Calculations on RuO4(g) + 8 HCOOH(g) → Ru(s) + 8 CO2(g) + 4 H2(g) + 4 H2O(g) with r²SCAN+rVV10//rev-vdW-DF2 (remark: this method missed its lab check, putting depositions too far uphill) yield a ΔE_rxn (electronic) of -6.62 eV, a reaction free energy ΔG(T = 200 °C, p_i = 1 bar for each gas) of -11.36 eV, a reaction free energy ΔG(T = 300 °C, p_i = 1 bar for each gas) of -12.18 eV and a reaction free energy ΔG(T = 400 °C, p_i = 1 bar for each gas) of -13.02 eV.

Calculations on the reaction Mo((CH3)3CN)2(N(CH3)2)2(g) + 3 H2(g) → Mo(s) + 4 HCN(g) + 8 CH4(g) with RPBE//rev-vdW-DF2 (remark: this method missed its lab check, putting depositions too far uphill) yield a ΔE_rxn (electronic) of -0.18 eV, a reaction free energy ΔG(T = 200 °C, p_i = 1 bar for each gas) of -6.38 eV, a reaction free energy ΔG(T = 300 °C, p_i = 1 bar for each gas) of -7.60 eV and a reaction free energy ΔG(T = 400 °C, p_i = 1 bar for each gas) of -8.79 eV.

Calculations on the reaction 1/2 [RhCl(CO)2]2(g) + 1/2 HCOOH(g) → Rh(s) + 1/2 CO2(g) + 2 CO(g) + HCl(g) with optB88-vdW//rev-vdW-DF2 (remark: this method missed its lab check, putting depositions too far uphill) yield a ΔE_rxn (electronic) of 1.61 eV, a reaction free energy ΔG(T = 200 °C, p_i = 1 bar for each gas) of -0.21 eV, a reaction free energy ΔG(T = 300 °C, p_i = 1 bar for each gas) of -0.55 eV and a reaction free energy ΔG(T = 400 °C, p_i = 1 bar for each gas) of -0.88 eV.